First-principles data

Calculations on Co₂PdPt (C2/m) with DFT (PBEsol) yield a net magnetic moment μ of 1.07 μB per atom. With DFT (PBEsol), we obtain for MnFe6Pt (P4/mmm) a net magnetic moment μ of 2.15 μB per atom. With DFT (PBEsol), we obtain for TbTe₂ (P4/nmm) ((001) biaxial strain, ε = +1.5%) a net magnetic moment μ of 1.95 μB per atom. With DFT (PBEsol), we obtain for CsCl-type iron monoaluminide (under 2.5 GPa) a net magnetic moment μ of 0.33 μB per atom. With HSEsol, we obtain for CsCrP2Se7 (C2) (+1% uniaxial strain along [100]) a net magnetic moment μ of 0.27 μB per atom. Calculations on NiSe (F-43m) (on the lattice of CuSe) with DFT (PBEsol) yield a net magnetic moment μ of 0.00 μB per atom. With DFT-LDA, we obtain for TiHfCl₆ (P312) (under 3 GPa) a net magnetic moment μ of 0.24 μB per atom. Calculations on Ni₂LaCaO₆ (Fm-3m) with r2SCAN meta-GGA yield a net magnetic moment μ of 0.09 μB per atom. With DFT (PBE), we obtain for TiZr2 (P63/mmc) a net magnetic moment μ of 0.53 μB per atom. Calculations on VTi₂WO₈ (C2/m) ((010) biaxial strain, ε = -0.5%) with DFT (PBE) yield a net magnetic moment μ of 0.23 μB per atom. With DFT (PBEsol), we obtain for Co₂Mo (Fd-3m) (in the NbCo₂ lattice) a net magnetic moment μ of 0.57 μB per atom. With DFT (PBEsol), we obtain for L10 FeNi (P4/mmm) (P4/mmm starting geometry) a net magnetic moment μ of 1.63 μB per atom. Experiment gives Fe0.5Ni0.5 (alloy, Fm-3m) a saturation moment per atom of 1.56 μB (single crystal, 300 K, disordered, volume magnetization). Calculations on Ir₃Fe₃AsP₂ (Pm) with DFT (PBE) yield a net magnetic moment μ of 0.68 μB per atom. With TPSS, we obtain for TiKPCl (R3m) a net magnetic moment μ of 0.25 μB per atom. With DFT (PBEsol), we obtain for Co₈NbTa₃ (R3m) (ferromagnetic (11-20) sheets with alternating magnetization) (remark: doubtful) a net magnetic moment μ of 0.00 μB per atom. Calculations on VNaGe₃O₈ (P-1) with PBE+U yield a net magnetic moment μ of 0.00 μB per atom. Calculations on manganese telluride (P6₃/mmc) ((0001) biaxial strain, ε = -0.5%) with r2SCAN meta-GGA yield a net magnetic moment μ of 0.00 μB per atom. Calculations on ZnMn₂CdS₄ (Pm) with DFT (PBEsol) (remark: not the ground state) yield a net magnetic moment μ of 1.25 μB per atom. Calculations on Ga₄Fe₆Li (R-3m) with WC yield a net magnetic moment μ of 1.05 μB per atom. With DFT (PBE), we obtain for Ti₂NbZrO₈ (C222) a net magnetic moment μ of 0.05 μB per atom. Calculations on rhodochrosite (MnCO3) (R-3c) (+2% biaxial strain in the (10-10) plane) with DFT (PBE) yield a net magnetic moment μ of 0.00 μB per atom. With PBE+U, we obtain for Sr3InCoO6 (R-3c) a net magnetic moment μ of 0.00 μB per atom. With DFT (PBE), we obtain for Fe₂TiHfH₂ (Amm2) ((001) biaxial strain, ε = +1.6%) (remark: doubtful) a net magnetic moment μ of 0.03 μB per atom. With DFT-LDA, we obtain for Sr2MnRePb4 (I-4m2) a net magnetic moment μ of 0.41 μB per atom. With DFT (PBE), we obtain for Ga₃Ni₁₂Hf (P4/mmm) a net magnetic moment μ of 0.00 μB per atom. With DFT-LDA, we obtain for VW3S7Se (P3m1) (remark: doubtful: the smearing may have much effect on the result) a net magnetic moment μ of 0.00 μB per atom. Calculations on MnCoGe (P63/mmc) with DFT (PBEsol) yield a net magnetic moment μ of 0.93 μB per atom. In the lab, it shows a saturation moment per atom of 0.92 μB (Ni2In type). Calculations on CrTa₂C₃ (Immm) with revPBE yield a net magnetic moment μ of 0.35 μB per atom. With DFT (PBEsol), we obtain for NdAuSn (P63mc) a net magnetic moment μ of 1.08 μB per atom. Calculations on copper cobalt tin selenide (Fmm2) (+1.5% uniaxial deformation along [001]) with DFT-LDA yield a net magnetic moment μ of 0.00 μB per atom. Calculations on VMoS₄ (P-6m2) ((0001) biaxial strain, ε = -2.4%) with PBE+D3(BJ) yield a net magnetic moment μ of 0.10 μB per atom. With DFT (PBE), we obtain for Ni₆PtFe (P4/mmm) (+0.75% uniaxial deformation along [001]) a net magnetic moment μ of 0.86 μB per atom.